Hf2SnS4Se2 (P-3m1); SCAN+rVV10; theoretical Eg (direct) 1.225 eV
orthorhombic LuTiNO2 (I2_12_12_1); HSE06; theoretical Eg (direct) 2.807 eV
CsBr (P63/mmc), started as P63/mmc; MS2; theoretical Eg (direct) 4.664 eV; vs measured: CsBr (CsCl type, Pm-3m): band gap 7.3 eV (mostly low-temperature values)
monoclinic BiAsSe2Te (P2_1/m), P = 3 GPa; r2SCAN+D3(BJ); theoretical Eg (direct) 0.332 eV